DFT results

1. F-covered monoclinic ZrO2(-111), 18.0 F atoms/nm², reaction Zr* + 4 F* + 4 C2H6(g) → Zr vacancy + Zr(C2H5)4(g) + 4 HF(g) at a top Zr atom (originally bonded to already come out onto the surface, 6.4 Å from its site, and has 6 F), rebuilt surface geometry, in-plane cell area 1.33 nm²: ωB97M-V//r2SCAN+rVV10 (remark: r2SCAN+rVV10 missed its lab check on which materials etch; the surface has many rebuilt forms, and lower ones may exist; the surface is metastable, as it has a lower form) overall reaction energy per atom removed 12.72 eV
2. SrF2(111), reaction Sr* + 2 F* + H(Me2amd)(g) → Sr vacancy + SrF(Me2amd)(g) + HF(g) (Me2amd = N,N'-dimethylacetamidinate) at a top Sr atom (originally bonded to 7 F), 1.29 nm² slab cell: ωB97M-V//r2SCAN+rVV10 (remark: r2SCAN+rVV10 missed its lab check on which materials etch) overall reaction energy per atom removed 7.24 eV
3. HfF4(100), reaction Hf* + 4 F* + 4 Hhfac(g) → Hf vacancy + Hf(hfac)4(g) + 4 HF(g) at a top Hf atom (originally bonded to 6 F), 1.52 nm² cell: RPBE//r2SCAN+rVV10 (remark: r2SCAN+rVV10 missed its lab check on which materials etch) overall reaction energy per atom removed 2.11 eV
4. In2O3(111) (bixbyite, Ia-3, fluorinated surface, 3.4 F/nm²), reaction In* + 3 F* + 2 PMe3(g) → In vacancy + InF3(PMe3)2(g) at a top In atom (originally bonded to 3 O and 3 F), 1.78 nm² slab cell: HSE06-D3(BJ)//r2SCAN+rVV10 (remark: not checked against measurements) overall reaction energy per atom removed 3.40 eV
5. adatom on Mo(110), reaction Mo* + 4 CO(g) → Mo(CO)4(g) at the added Mo atom (originally bonded to 4 Mo), 1.75 nm² slab cell: RPBE//r2SCAN+rVV10 (remark: not checked against measurements) overall reaction energy per atom removed -2.33 eV
6. chlorinated (-111) facet of m-HfO2 carrying 9.2 Cl per square nanometre, reaction Hf* + 4 Cl* + 4 H2(g) → Hf vacancy + HfH4(g) + 4 HCl(g) at a top Hf atom (originally bonded to 4 O and 3 Cl), 1.31 nm² slab cell: HSE06-D3(BJ)//r2SCAN+rVV10 (remark: r2SCAN+rVV10 missed its lab check on which materials etch; includes the strain of a crowded layer; may include a rearrangement of the surface) overall reaction energy per atom removed 10.19 eV
7. ZnF2(110), reaction Zn* + 2 F* + 2 CH4(g) → Zn vacancy + Zn(CH3)2(g) + 2 HF(g) at a top Zn atom (originally bonded to 5 F), 1.65 nm² cell: RPBE//r2SCAN+rVV10 (remark: r2SCAN+rVV10 missed its lab check on which materials etch) overall reaction energy per atom removed 3.52 eV
8. surface-fluorinated β-Ga2O3(010), 11.6 F nm⁻², reaction Ga* + 3 F* + 3 CH3COOH(g) → Ga vacancy + Ga(CH3COO)3(g) + 3 HF(g) at a top Ga atom (originally bonded to 3 F and 2 O), 1.37 nm² slab cell: RPBE//r2SCAN+rVV10 (remark: r2SCAN+rVV10 missed its lab check on which materials etch; the surface is metastable, as it has a lower form) overall reaction energy per atom removed 2.00 eV
9. InF3(01-12), reaction In* + 3 F* + Zn(C2H5)2(g) → In vacancy + InF2(C2H5)(g) + ZnF(C2H5)(g) at a top In atom (originally bonded to 6 F), 1.17 nm² slab cell: rev-vdW-DF2//r2SCAN+rVV10 (remark: r2SCAN+rVV10 missed its lab check on which materials etch) overall reaction energy per atom removed 3.38 eV
10. LaF3(0001), reaction La* + 3 F* + 3 SiH4(g) → La vacancy + LaH3(g) + 3 SiH3F(g) at a top La atom (originally bonded to 9 F), 1.33 nm² cell: HSE06-D3(BJ)//r2SCAN+rVV10 (remark: r2SCAN+rVV10 missed its lab check on which materials etch) overall reaction energy per atom removed 10.00 eV
11. amorphous Al2O3 with 7.2 F/nm², reaction Al* + 3 F* + 3 HBr(g) → Al vacancy + AlBr3(g) + 3 HF(g) at a top Al atom (originally bonded to 2 O and 2 F), 1.11 nm² slab cell: RPBE//r2SCAN+rVV10 (remark: r2SCAN+rVV10 missed its lab check on which materials etch; one patch of a glass that a learned potential made; the surface is metastable, as it has a lower form) overall reaction energy per atom removed 2.34 eV
12. MgCl2 bulk phase [R-3m], etch reaction MgCl2(s) + 2 PEt3(g) → MgCl2(PEt3)2(g): rev-vdW-DF2//r2SCAN+rVV10 (remark: only r2SCAN+rVV10 has a lab check's verdict) overall reaction energy per atom removed 0.28 eV
13. solid copper [Fm-3m], etch reaction Cu(s) + 2 H(Me2amd)(g) → Cu(Me2amd)2(g) + H2(g) (Me2amd = N,N'-dimethylacetamidinate): RPBE//r2SCAN+rVV10 (remark: only r2SCAN+rVV10 has a lab check's verdict) overall reaction energy per atom removed 2.05 eV
14. δ-ZnCl2(100) surface, reaction Zn* + 2 Cl* + CH3OH(g) → Zn vacancy + ZnCl(OCH3)(g) + HCl(g) at a top Zn atom (originally bonded to 4 Cl), 1.82 nm² slab cell: HSE06-D3(BJ)//r2SCAN+rVV10 (remark: r2SCAN+rVV10 missed its lab check on which materials etch) overall reaction energy per atom removed 3.72 eV
15. CuCl2 bulk phase [C2/m], etch reaction CuCl2(s) + en(g) → CuCl2(en)(g) (en = ethylenediamine): RPBE//r2SCAN+rVV10 (remark: only r2SCAN+rVV10 has a lab check's verdict) overall reaction energy per atom removed -0.55 eV
16. sixfold-coordinated site on GaF3(01-12), reaction Ga* + 3 F* + 2 CH4(g) → Ga vacancy + GaF(CH3)2(g) + 2 HF(g) at a top Ga atom (originally bonded to 6 F), 2.01 nm² slab cell: HSE06-D3(BJ)//r2SCAN+rVV10 (remark: r2SCAN+rVV10 missed its lab check on which materials etch) overall reaction energy per atom removed 5.52 eV
17. 5-coordinated surface site of ScF3 (100), reaction Sc* + 3 F* + 2 SiCl4(g) → Sc vacancy + ScFCl2(g) + 2 SiFCl3(g) at a top Sc atom (originally bonded to 5 F), 1.62 nm² slab cell: RPBE//r2SCAN+rVV10 (remark: r2SCAN+rVV10 missed its lab check on which materials etch; the vacancy's form may be peculiar to r2SCAN+rVV10) overall reaction energy per atom removed 4.02 eV
18. amorphous HfF4, reaction Hf* + 4 F* + 2 SiBr4(g) → Hf vacancy + HfF2Br2(g) + 2 SiFBr3(g) at a top Hf atom (originally bonded to 6 F), 1.39 nm² slab cell: rev-vdW-DF2//r2SCAN+rVV10 (remark: r2SCAN+rVV10 missed its lab check on which materials etch; one site of one small amorphous model) overall reaction energy per atom removed 1.71 eV
19. NiCl2(10-14), reaction Ni* + 2 Cl* + CNCH3(g) → Ni vacancy + NiCl2(CNCH3)(g) at a top Ni atom (originally bonded to 5 Cl), 1.44 nm² slab cell: ωB97M-V//r2SCAN+rVV10 (remark: not checked against measurements; another spin state is close in energy) overall reaction energy per atom removed 2.35 eV
20. bare bixbyite Y2O3(111), reaction Y* + 3 HCl(g) + CO(g) → Y vacancy holding 3 H + YCl3(CO)(g) at a top Y atom (originally bonded to 5 O), 1.94 nm² cell: HSE06-D3(BJ)//r2SCAN+rVV10 (remark: not checked against measurements) overall reaction energy per atom removed -0.79 eV
21. fluorinated rutile SnO2(110) (9.3 F/nm²), reaction Sn* + 4 F* + 4 SiCl4(g) → Sn vacancy + SnCl4(g) + 4 SiFCl3(g) at a top Sn atom (originally bonded to 5 O and 1 F), 1.29 nm² slab cell: rev-vdW-DF2//r2SCAN+rVV10 (remark: r2SCAN+rVV10 missed its lab check on which materials etch; sensitive to the slab's thickness; the last uptake includes an O atom's return to its site) overall reaction energy per atom removed 1.30 eV
22. bulk MnCl2 [R-3m], etch reaction MnCl2(s) + 2 NH3(g) → MnCl2(NH3)2(g): ωB97M-V//r2SCAN+rVV10 (remark: only r2SCAN+rVV10 has a lab check's verdict) overall reaction energy per atom removed 0.41 eV
23. amorphous AlF3, reaction Al* + 3 F* + HBr(g) → Al vacancy + AlF2Br(g) + HF(g) at a top Al atom (originally bonded to 5 F), 1.39 nm² slab cell: HSE06-D3(BJ)//r2SCAN+rVV10 (remark: r2SCAN+rVV10 missed its lab check on which materials etch; one site of one small amorphous model) overall reaction energy per atom removed 4.07 eV
24. MgF2(110), reaction Mg* + 2 F* + HCOOH(g) → Mg vacancy + MgF(HCOO)(g) + HF(g) at a top Mg atom (originally bonded to 5 F), 1.58 nm² slab cell: HSE06-D3(BJ)//r2SCAN+rVV10 (remark: r2SCAN+rVV10 missed its lab check on which materials etch) overall reaction energy per atom removed 5.49 eV